CdIn4P4S (R3m) by r²SCAN => formation energy -0.46 eV per atom
Ti2Nb2V3Zn5 (P-6m2) by GGA-PBEsol => formation energy -0.14 eV per atom
Er10Bi2Pt2Sn7Ge3O42 (C2/m) by r²SCAN => formation energy -2.56 eV per atom
BaC3F (P-3m1) by r²SCAN => formation energy -1.31 eV per atom
AlCl3 (aluminum chloride) (R-3c) by r²SCAN => formation energy -1.63 eV per atom; vs expt.: AlCl3 (C2/m): formation enthalpy = -704 kJ/mol (298 K)
Ca-Mg-Au compound CaMgAu4 (F-43m) by r²SCAN => formation energy -0.51 eV per atom
rubidium scandium oxide (RbScO2) (P63/mmc) by r2SCAN+rVV10 => formation energy -3.01 eV per atom
Ag2MgGeSe4 (I-42m) by HSE => formation energy -0.56 eV per atom
murdochite (PbCu6O8) by r2SCAN+U => formation energy -0.84 eV per atom
Ti6Fe15Si7 (R-3) by r²SCAN => formation energy -0.45 eV per atom
RbLuYSbO6 (C2) by r²SCAN => formation energy -2.77 eV per atom
lithium magnesium gallium telluride (LiMg2GaTe4) (I-42m) by r²SCAN => formation energy -0.89 eV per atom